Calculations on a neutral sulfur monovacancy (V(S)) (next to 3 Al and 1 Ga) in a sheet of AlGaS₃ (20-atom cell, from the pure elements) with r2SCAN yield a defect formation enthalpy ΔHf of 2.82 eV.